DFT results

Task: estimate the N12 result for a (001)-oriented surface of Sc2Se3 [No. 70] (11.4 Å thick film).
Answer: E_vac − E_VBM 5.1 eV

Q: What does vdW-DF-C09 give for the (11-20) surface of LiBaAlF6 [P312] (5.1 Å film)?
A: The E_vac − E_VBM is 7.9 eV.

Q: What does r2SCAN give for the (010) surface of SrYCuSe3 [P21/m] (8.1 Å film)?
A: The E_vac − E_VBM is 5.0 eV.

Q: What does HLE16 give for a (001)-oriented surface of RbNaMgO2 [No. 15] (4.6 Å thick film)?
A: The E_vac − E_VBM is 3.7 eV.

Task: estimate the N12 result for a (100)-oriented surface of LaYbO3 [No. 62] (12.0 Å thick film) (remark: 4f levels left out).
Answer: E_vac − E_VBM 5.0 eV

Task: estimate the WC result for a (100)-oriented surface of Cs2HfCl4Br2 [No. 12] (19.1 Å thick film).
Answer: E_vac − E_VBM 6.1 eV

Q: What does r2SCAN give for the (010) surface of InGaAsSb [Cm] (10.8 Å film)?
A: The E_vac − E_VBM is 4.9 eV.

Task: estimate the HISS result for neutral antisite Se on the S sublattice (SeS) (site 1 of 9) in a sheet of W2Mo3S9Se (cell size N_atoms = 30) (remark: doubtful).
Answer: E_vac − E_VBM 6.2 eV

Task: estimate the HSE06 result for a (010)-oriented surface of CsAsH [No. 12] (11.3 Å thick film).
Answer: E_vac − E_VBM 2.4 eV

Q: What does r2SCAN give for a (010)-oriented surface of La2NiPtO6 [No. 14] (11.3 Å thick film)?
A: The E_vac − E_VBM is 5.5 eV.

Task: estimate the PBEsol result for a (010)-oriented surface of Ca5MnP4 [No. 8] (4.0 Å thick film) (remark: not the ground state).
Answer: E_vac − E_VBM 3.1 eV

Task: estimate the HSE06 result for a (010)-oriented surface of FrRbCu2Te2 [No. 8] (4.3 Å thick film).
Answer: E_vac − E_VBM 4.5 eV

Q: What does TASK give for a two-dimensional structure of ordered InTe0.5S0.5 [No. 160] (N = 2 layers) (remark: doubtful)?
A: The E_vac − E_VBM is 6.0 eV.

Q: What does HSE06 give for the (100) surface of TiSiO4 [P-421m] (10.9 Å film)?
A: The E_vac − E_VBM is 8.8 eV.

Q: What does r2SCAN give for a (001)-oriented surface of RbHgBr3 [No. 12] (15.3 Å thick film)?
A: The E_vac − E_VBM is 6.6 eV.

Task: estimate the HSE06 result for the (100) surface of InGa4Sb5 [I-4] (14.7 Å film).
Answer: E_vac − E_VBM 5.0 eV

Q: What does r2SCAN-L give for a two-dimensional structure of Sn2PtS4Se2 [No. 8] (1-layer-thick film) (remark: doubtful)?
A: The E_vac − E_VBM is 6.1 eV.

Q: What does r2SCAN+rVV10 give for a (11-20)-oriented surface of Cs4RbCuSb2 [No. 166] (12.7 Å thick film)?
A: The E_vac − E_VBM is 2.1 eV.

Q: What does vdW-DF2 give for a (11-20)-oriented surface of InAl3P2Sb2 [No. 160] (6.3 Å thick film)?
A: The E_vac − E_VBM is 5.4 eV.

Task: estimate the rev-vdW-DF2 result for a sheet of Hf3S3Se2Te [Cm] (1 layer) (remark: doubtful).
Answer: E_vac − E_VBM 5.2 eV

Task: estimate the LDA result for the (110) surface of RbK2H2F [I4/mmm] (5.6 Å film).
Answer: E_vac − E_VBM 3.5 eV

Task: estimate the rev-vdW-DF2 result for a (11-20)-oriented surface of Li2TiN2 [No. 164] (9.1 Å thick film).
Answer: E_vac − E_VBM 4.0 eV

Q: What does HSE06 give for a (001) film of Ba4PbAt4 (about 11 Å thick (on the ordered crystal's own axes), with Cl for the outermost At)?
A: The E_vac − E_VBM is 2.7 eV.

Task: estimate the PBEsol+D3(BJ) result for the (100) surface of In2Al3P5 [C2] (8.9 Å film).
Answer: E_vac − E_VBM 4.5 eV